Calculated properties

Calculations on TaNb7Pt4 in I4mm with r2SCAN+SOC yield a formation energy of -0.4 eV per atom.
Calculations on ScPt2Zn in I4/mmm (-1.5% uniaxial strain along [100]) with PBEsol yield a mean atomic volume of 15 Å³ per atom.
Calculations on YScCSe in P6$_{3}$mc with LDA yield a DOS within ~0.2 eV of E$_{F}$ of 0.097 states/eV per atom.
Calculations on TiRhAl$_{2}$ in P4mm with HSE06 yield a theoretical VBM–CBM gap of 0.0 eV.